C22H18B2 [#14] | HSE06+D3 | lattice constant a 4.021 Å | lattice constant b 10.22 Å | lattice constant c 19.04 Å | density 1.291 g/cm³ | mean distance to the nearest neighbour 1.167 Å | β of the conventional cell 91.85 °